formula, space group, functional, result
Cs2KMg2H7, "I4/mmm, tetragonal", DFT (r2SCAN), electron effective mass mn* (density of states) 4.9 m_e; effective DOS Nc (T = 300 K) 2.7e+20 per cm³; CB1–CB2 separation 0.11 eV; effective mass (holes) 1.1 m_e; valence-band density-of-states effective mass 3.6 m_e; valence-band effective DOS at 300 K 1.7e+20 per cm³
LiCrZrS4, "Imma, orthorhombic", DFT (r2SCAN), electron effective mass mn* (density of states) 0.83 m_e; effective DOS Nc (T = 300 K) 1.9e+19 per cm³; energy distance to the next-lowest conduction band with the same spin orientation 0.06 eV; effective mass (holes) 2.3 m_e; valence-band density-of-states effective mass 6.4 m_e; valence-band effective DOS at 300 K 4e+20 per cm³
K3Ce3US8, "R-3m, rhombohedral", r2SCAN+rVV10, electron effective mass mn* (density of states) 7.7 m_e; effective DOS Nc (T = 300 K) 5.4e+20 per cm³; energy distance to the next-lowest conduction band with the same spin orientation 0.12 eV; energy offset to the CBM of the other spin channel 0.77 eV; valence-band density-of-states effective mass 21 m_e; valence-band effective DOS at 300 K 2.3e+21 per cm³
Sr3Fe2WO9, C2/m, r2SCAN+U, electron effective mass mn* (density of states) 4.6 m_e; effective DOS Nc (T = 300 K) 2.5e+20 per cm³; energy distance to the next-lowest conduction band with the same spin orientation 0.13 eV; effective mass (holes) 1.5 m_e; valence-band density-of-states effective mass 4.4 m_e; valence-band effective DOS at 300 K 2.3e+20 per cm³